First-principles data

Task: estimate the r2SCAN+D3(BJ) result for a Bi substitutional on Te (BiTe) (site 3 of 3) in In4Ga2Te3Se3 [P3m1, trigonal] (site fraction 1/9).
Answer: calculated max. energy gap near E_F 0.236 eV and calculated E_gap (HOMO-LUMO) 0.000 eV